Simulation summary

Se vacancy–N complex near the amorphous Al2O3/monolayer WSe2 interface, located in the single layer of WSe2, 1.6 Å off interface #1 | r²SCAN+rVV10 (remark: one site in one model; includes a wider rearrangement of the stack; the same calculation in HSE06 missed its lab check) | energy separation from the monolayer WSe2 VBM up to the (0/-1) transition level: 0.30 eV
interstitial hydrogen near the interface between amorphous HfO2 and monolayer WSe2, ML WSe2, d = 0.3 Å from interface 1, coordinated by 1 O for q = +1 and by 1 Hf for q = -1 | r²SCAN+rVV10 (remark: one site in one model; the same calculation in HSE06 missed its lab check) | energy separation from the monolayer WSe2 VBM up to the (+1/-1) transition level: 1.32 eV